Simulation summary

r2SCAN predicts that Na<sub>3</sub>Np<sub>3</sub>GeS<sub>8</sub> (space group R-3m, #166) has a hole mass (in the ab plane) of 2.7 m_e and a hole mass (along c) of 6.0 m_e.

r2SCAN predicts that ThH2Se (space group Pmmn) has a hole mass (along c) of 0.33 m_e, a hole mass (along b) of 0.56 m_e and a hole mass (along a) of 3.7 m_e.

r2SCAN gives SrMnAsF (space group P4/nmm, #129) a hole mass (in the ab plane) of 0.44 m_e.

r2SCAN+U+rVV10 predicts that Cs<sub>2</sub>FeCl<sub>4</sub> (space group I4/mmm, #139) has a hole mass (in the ab plane) of 4.7 m_e.

r2SCAN gives CaAgScS<sub>3</sub> (space group Cmcm, #63) a hole mass (along c) of 0.45 m_e, a hole mass (along a) of 1.2 m_e and a hole mass (along b) of 2.9 m_e.

r2SCAN+rVV10 gives C20H8F6O6 (space group P-1) a hole mass (at 22° from [110]) of 0.98 m_e and a hole mass (along [1−10]) of 2.8 m_e.

r2SCAN+U predicts that CuV3(PO4)4 (space group Pm) has a hole mass (along b) of 3.9 m_e and a hole mass (along a) of 4.2 m_e.

r2SCAN+U predicts that LiFeAs<sub>2</sub>O<sub>7</sub> (space group C2, #5) has a hole mass (at 23° from [101]) of 1.8 m_e, a hole mass (along b) of 6.9 m_e and a hole mass (at 3° from [10−1]) of 21 m_e.